First-principles data

## Mg₂TiSnO₆ (R3), neutral hydrogen interstitial defect, pure-element reservoirs, 40-atom supercell
DFT (PBEsol) results
formation energy: 1.3 eV

## ZnCd₂Se₂Te (P3m1), neutral antisite zinc on the tellurium sublattice, pure-element reservoirs, 24-atom supercell
r2SCAN meta-GGA results
remark: doubtful
formation energy: 3.7 eV

## Ta2Si3C5 (R3m), neutral Li interstitial, 40-atom cell, from the pure elements
DFT (PBEsol) results
remark: doubtful
formation energy: 0.2 eV

## CuAu-I Ga₀.₅Al₀.₅As, neutral antisite arsenic on the gallium sublattice, pure-element reservoirs, 64-atom supercell
DFT (PBEsol) results
remark: doubtful: it includes the strain energy of another functional's geometry
formation energy: 2.1 eV

## Bi3Sb3Se4Te5, neutral Se-on-Te antisite (site 5 of 5) in a sheet, 30-atom cell, from the pure elements
LAK results
remark: doubtful: it includes the strain energy of another functional's geometry
formation energy: -0.4 eV

## Mn₅O₈ (C2/m), neutral oxygen vacancy (site 2 of 3), supercell of 26 atoms, under manganese-rich conditions
r2SCAN meta-GGA results
remark: doubtful: it includes the strain energy of another functional's geometry
formation energy: 0.6 eV

## ZrTi₂H₃ (Ama2), neutral antisite titanium on the zirconium sublattice, pure-element reservoirs, 24-atom supercell
DFT-LDA results
remark: doubtful: it includes the strain energy of another functional's geometry
formation energy: 0.4 eV

## NbW₂Mo₂C₅ (P3m1), neutral carbon vacancy (next to 6 Mo), pure-element reservoirs, 40-atom supercell
DFT (PBEsol) results
formation energy: 2.2 eV

## Ni2Si (Fm-3m), neutral Ni vacancy, 24-atom cell, Ni-rich
DFT (PBE) results
formation energy: 1.5 eV

## Y₃Ti₃Al₂C₂ (P4mm), neutral aluminum vacancy (8-fold site), pure-element reservoirs, 30-atom supercell
r2SCAN meta-GGA results
formation energy: 3.3 eV

## SnSi₅Ge₆ (P3m1), neutral germanium vacancy (site 2 of 6), pure-element reservoirs, 48-atom supercell
r²SCAN+rVV10 results
remark: doubtful: it includes the strain energy of another functional's geometry
formation energy: 1.4 eV

## AuBe5-type LuCu₅, neutral copper vacancy (16-fold site), supercell of 24 atoms, under copper-rich conditions
PET-MAD-S 1.6 (machine-learned potential) results
formation energy: 1.2 eV